Calculated properties

We ran PBEsol on hafnium replacing gold at the pure edge (1/2)⟨110⟩ dislocation in gold [Fm-3m, no. 225] (slip vector 1/2⟨110⟩ on (111), line sense along ⟨112⟩, one defect per 10.0 Å of dislocation length) and found that its distance between Hf and its closest neighboring atom at the core is 2.81 Å, its Loewdin partial charge of the hafnium atom at the dislocation core is -0.13 e, its distance of the lowest-energy site from the dislocation core centre is 1.5 Å and its excess Voronoi volume of the lowest-energy site, evaluated in the undecorated dislocation core is 4.0 %.